Computed values

Crystal, Symmetry, Case, Method, Remark, Result
amorphous SiO2 with 4.1 OH per 100 Å² of surface, -, "reaction MoOF4 → MoOF3* + F* (opening one of the surface's Si-O bonds), 1.45 nm² cell, gas at 10 Pa", transition-state theory on optB88-vdW//r2SCAN+rVV10, "r2SCAN+rVV10 missed its lab check on sticking probabilities; one patch of a glass that a learned potential made; the product can fall back, so it assumes a further step that takes 1 s; the slab has a lower form; with estimated vibrations", "log10 of the net rate per site in s⁻¹ at 150 °C, for this reaction in the absence of competing ones 1.7; log10 of the net rate per site in s⁻¹ at 250 °C, for this reaction in the absence of competing ones -0.2; log10 of the net rate per site in s⁻¹ at 350 °C, for this reaction in the absence of competing ones -2.4; log10 of the net rate per site in s⁻¹ at 450 °C, for this reaction in the absence of competing ones -4.0"
AuCu3-type LuGa3, -, -, GGA-PBEsol, not checked against measurements, Sharvin conductance per unit area through the (001) plane 0.825 ×10¹⁵ S/m²; Sharvin conductance per unit area through the (110) plane 0.826 ×10¹⁵ S/m²; Sharvin conductance per unit area through the (111) plane 0.811 ×10¹⁵ S/m²; orientation-averaged ballistic conductance per unit area 0.826 ×10¹⁵ S/m²
2H-MoS2, P63/mmc, "O on S's site next to O on S's site, 2H polytype, at the measured lattice, charge 0, atom: O with 3 Mo at 2.06 Å and 1 O at 2.35 Å, part of the defect", PBEsol ΔSCF on r2SCAN geometries, such values missed their lab check, O 1s XPS chemical shift vs. O on the S site (q = 0) -0.03 eV
amorphous In-Ga-Zn oxide (In:Ga:Zn = 3:2:1), -, "O atom (bonded to 2 In and 2 Ga; 2.47 Å from the defect) at an O vacancy holding two H (charge 0; as two H on metals; the missing O was bonded to 2 In and 1 Zn; nearest metals In at 2.0 Å, Zn at 2.3 Å, In at 2.4 Å, Ga at 2.8 Å and Ga at 3.4 Å)", LAK on r2SCAN geometries, such values missed their lab check; a learned potential made the glass, electric quadrupole coupling constant C_Q of the O-17 nucleus -2.80 MHz
gaseous AlMe(SH), -, name: methyl(sulfanyl)aluminium, ωB97M-V without VV10//ωB97X-D3(BJ), -, permanent dipole moment (PDM) 1.43 D
Ir_3 cluster on the clean IrO2(110) surface, -, "lowest form found, unreacted with the surface", RPBE, the same calculation in r2SCAN+rVV10 missed its lab check; the thin slab distorts, "formation energy per atom with respect to bulk metal 1.93 eV; E_bind per atom, free-atom reference (positive = stable) 4.59 eV"
substitutional Mg on the Rh site 0.8 Å below the Si-terminated (011) surface of MnP-type RhSi, -, "axes b < a < c, Mg relaxes off the site", RPBE on rescaled rev-vdW-DF2 geometries, the same calculation in rev-vdW-DF2 missed its lab check on pure metals, "substitutional formation energy E_form (Mg supplied by solid magnesium, Rh removed to solid rhodium) 1.38 eV; energy of segregation from the corresponding site 3.3 Å deep to this site (negative if favorable) -0.34 eV"
dissociation of adsorbed SiHCl3 into adsorbed SiHCl2 and Cl on Ni(111), -, -, RPBE//rev-vdW-DF2, not checked against measurements, reaction energy with each species adsorbed separately -0.78 eV
gas-phase reaction e + Cr(PF3) → PF3⁺ + Cr + 2e, -, -, CCSD(T)//ωB97X-D3(BJ), not checked against measurements, thermochemical threshold at 0 K 11.37 eV
one V atom on free-standing pristine monolayer 1T-ZrS2, -, at the transition state for passing through, r2SCAN+rVV10, -, sheet distortion energy (E_dist) 3.70 eV
amorphous InGaZnO4 of low density (5.24 g/cm³), -, "Zn atom (bonded to 4 O; 3.43 Å from the defect) at interstitial H (charge -1; as H on metal; nearest metals Ga at 1.5 Å, Zn at 2.7 Å, Ga at 2.8 Å, Ga at 3.0 Å and In at 3.0 Å)", r²SCAN, "not checked against measurements; a learned potential made the glass; usually not the lowest form at this charge; without the cell's charged background, about 0.2 eV higher per unit of positive charge; with the core hole its sign may differ", initial-state Zn 1s core-level shift (CLS) from the mean Zn binding energy in the defect-free film 0.04 eV; initial-state zinc 1s core-electron binding energy minus that of the same atom without the defect -0.12 eV
β-Si3N4(0001) with NH2 and NH coverages of 6.0 and 6.0 nm⁻², -, "band of the bend of CH bonded to two C and Hf (mixed with the C-C stretch of CH bonded to two C and Hf; the 3rd highest in wavenumber of 5 such; 2 modes per cell) at the reacting site after the step N-H* + HfCp(NMe2)3 → N-Hf(C5H5)(NMe2)2* + HNMe2, 1.5 nm² cell", rev-vdW-DF2, not checked against measurements; the product may have lower forms, surface-normal component of the infrared intensity per cell 10 km/mol
Al5Mo, No. 167, Mo self-interstitial (Mo_i), r²SCAN, not checked against measurements; its lowest form is Mo on Al's site plus Al interstitial; a lower path may exist, "saddle-point volume minus initial-state volume for a basal-plane jump 5.5 Å^3; effective attempt frequency from the Vineyard formula, within the basal plane 6.0 THz; unstable-mode frequency (magnitude) at the saddle point for a jump in the ab plane 2.8 THz"
pristine NiAl (110) facet, -, "N atom (bonded to 2 C and Al, and to Al of the surface; one of 2 alike) of intact adsorbed Al(NMe2)3, coverage 1.08 per nm²", r2SCAN on r2SCAN+rVV10 geometries, -, "ground-state q_Bader(N) -1.57 e; Bader charge of N with the core hole (hole charge included) -1.35 e; ΔN_Bader of the adsorbate (core-hole state minus ground state, overestimates charge transfer) 0.42"
gaseous Rh(C2H4)2, -, name: bis(ethylene)rhodium, PBE0-D3(BJ)//ωB97X-D3(BJ), not checked against measurements; a ground state's spin is unsure, adiabatic ionisation potential (AIP) 6.88 eV
CH3NH2* fragmentation step giving CH3* + NH2* on an Rh(111) slab, -, -, r2SCAN+rVV10//rev-vdW-DF2, the same calculation in rev-vdW-DF2 missed its lab check; the slab's lower magnetic state isn't used, barrier height from the adsorbed reactant to the transition state 2.08 eV; transition-state energy referenced to the vapour-phase reactant 0.58 eV
Si substituting for Mo at the (112)[1-10] symmetric tilt grain boundary in C11b MoSi2, -, one antisite atom per 0.82 nm², r²SCAN, not checked against measurements; the antisite atom relaxes over 1 Å off that site, "segregation energy at the most stable site, relative to a substitutional site in bulk MoSi2 (negative = favorable segregation) -2.81 eV"
bare TiN(100), -, "O atom (bonded to C, and to Ti of the surface) of intact adsorbed HCOOH, coverage 0.86 per nm²", PBEsol ΔSCF on r2SCAN+rVV10 geometries, "not checked against measurements; at best metastable, as a reacted form is lower", O 1s core-electron binding energy shift (ΔCEBE) relative to O bound to C in an isolated HCOOH molecule once the adsorbate-free substrate's work function is added -3.46 eV
cyclo[CCCHCHCH] adsorbed on Mo/N-terminated β-Mo2N(001), -, -, r2SCAN+rVV10//rev-vdW-DF2, the same calculation in rev-vdW-DF2 missed its lab check, ΔEf [CH4(g)/H2(g) reference] 5.19 eV
P on Se's site in free-standing monolayer PdSe2 (pentagonal), -, -, r2SCAN+rVV10, "a lower bound, as the guest's own compounds aren't counted; not checked against measurements", "formation energy of the neutral defect under Se-rich conditions, with P from black P 0.60 eV; formation energy of the neutral defect under Pd-rich conditions, with P from black P 0.34 eV"
Ru80P20 with an amorphous structure, -, "melt-quenched, atoms at rest", r2SCAN + Kubo-Greenwood on PBEsol geometries, this method missed its lab check on glasses; a learned potential made the glass, residual (temperature-independent) part of the resistivity 129 uOhm cm
amorphous In2O3, -, "O atom (bonded to 3 In; 3.41 Å from the defect) at an O vacancy holding one H (charge +1; as H on metal; the missing O was bonded to 3 In; nearest metals In at 1.9 Å, In at 2.3 Å, In at 2.4 Å, In at 3.4 Å and In at 4.0 Å)", r²SCAN, "not checked against measurements; a learned potential made the glass; without the cell's charged background, about 0.2 eV higher per unit of positive charge; with the core hole its sign may differ", initial-state O 1s core-level shift (CLS) from the mean O binding energy in the defect-free film 0.05 eV; initial-state oxygen 1s core-electron binding energy minus that of the same atom without the defect 0.15 eV
surface dissociation step SiClI3* + * → SiClI2* + I* on Co/Si-terminated CoSi(100), -, -, harmonic transition-state theory on optB88-vdW//rev-vdW-DF2, the same calculation in rev-vdW-DF2 missed its lab check on barriers, "log10(k_rev/s⁻¹) at 300 °C, per site at unit coverages 7.0; log10 of the reactive sticking coefficient at 300 °C 0.0"
polar orthorhombic ZrO2 (space group Pca2₁), -, "clamped to the polar phase's (111) plane at -2% biaxial strain, in its own lowest orientation", r²SCAN, not checked against measurements, energy referenced to the polar Pca21 film -0.4 meV per formula unit